Calculated properties

Ba2Y3Si2O8F5 (space group Pba2, No. 32) | r2SCAN | highest linear electro-optical (Pockels) coefficient: 1.11 pm/V | (n³r)_max: 5.50 pm/V | largest electro-optic n³r normalised to the permittivity along the field: 0.51 pm/V
Al9Si2O16(BO3) (space group Cm) | r2SCAN | highest linear electro-optical (Pockels) coefficient: 0.54 pm/V | (n³r)_max: 2.40 pm/V | largest electro-optic n³r normalised to the permittivity along the field: 0.33 pm/V
Sm3CuSnS7 (space group P63) | r2SCAN | highest linear electro-optical (Pockels) coefficient: 1.81 pm/V | (n³r)_max: 33.1 pm/V | largest electro-optic n³r normalised to the permittivity along the field: 2.25 pm/V
indium tin selenide In2SnSe5 (space group P1, No. 1) | r²SCAN and r²SCAN+rVV10 | highest linear electro-optical (Pockels) coefficient: 14.6 pm/V | (n³r)_max: 265 pm/V | largest electro-optic n³r normalised to the permittivity along the field: 24.3 pm/V
RbBe2B2O4(BO3) (space group Pmn21, No. 31) | r2SCAN | highest linear electro-optical (Pockels) coefficient: 0.62 pm/V | (n³r)_max: 2.16 pm/V | largest electro-optic n³r normalised to the permittivity along the field: 0.42 pm/V
ZnIn4P4S (space group R3m, No. 160) | r²SCAN and r²SCAN+rVV10 | highest linear electro-optical (Pockels) coefficient: 3.14 pm/V | (n³r)_max: 78.5 pm/V | largest electro-optic n³r normalised to the permittivity along the field: 6.80 pm/V
BeCN2 (space group I-4m2) | r2SCAN | highest linear electro-optical (Pockels) coefficient: 0.42 pm/V | (n³r)_max: 2.82 pm/V | largest electro-optic n³r normalised to the permittivity along the field: 0.61 pm/V
Mg3CdTe4 (space group P-4m2) | r²SCAN and r²SCAN+rVV10 | highest linear electro-optical (Pockels) coefficient: 2.92 pm/V | (n³r)_max: 37.4 pm/V | largest electro-optic n³r normalised to the permittivity along the field: 4.75 pm/V
gallium aluminum antimonide Ga3AlSb4 (space group P-43m, No. 215) | r²SCAN and r²SCAN+rVV10 | highest linear electro-optical (Pockels) coefficient: 4.64 pm/V | (n³r)_max: 234 pm/V | largest electro-optic n³r normalised to the permittivity along the field: 15.8 pm/V | refractive index n: 3.694
InGeAsS (space group P3m1, No. 156) | r²SCAN and r²SCAN+rVV10 | highest linear electro-optical (Pockels) coefficient: 6.52 pm/V | (n³r)_max: 142 pm/V | largest electro-optic n³r normalised to the permittivity along the field: 16.8 pm/V
potassium magnesium oxide K6MgO4 (space group P63mc, No. 186) | r2SCAN | highest linear electro-optical (Pockels) coefficient: 1.68 pm/V | (n³r)_max: 8.55 pm/V | largest electro-optic n³r normalised to the permittivity along the field: 1.03 pm/V
arsenic(V) sulfide (space group Fdd2, No. 43) | r²SCAN and r²SCAN+rVV10 | highest linear electro-optical (Pockels) coefficient: 6.48 pm/V | (n³r)_max: 65.8 pm/V | largest electro-optic n³r normalised to the permittivity along the field: 12.2 pm/V